Crystal; Case; Method; Upward displacement of the Al atom at 6.97 fs [Å]; Upward displacement of the Al atom at 14.47 fs [Å]; Upward displacement of the Al atom at 21.32 fs [Å]; Upward displacement of the Al atom at 30.89 fs [Å]; Upward displacement of the Al atom at 41.97 fs [Å]; Upward displacement of the Al atom at 52.51 fs [Å]
initially adsorbate-free Al(110) slab with O added at an areal density of 6.7 nm⁻²; recoil ejection of Al from the surface, θ = 0° kick along the outward normal to Al, 8.683 eV, anchored by 7 Al-Al and 4 Al-O bonds, 1.75 Å below the highest atom, 0.90 nm² cell, 0 K, single trajectory; r²SCAN molecular dynamics; 0.54; 1.07; 1.52; 2.05; 2.58; 3.03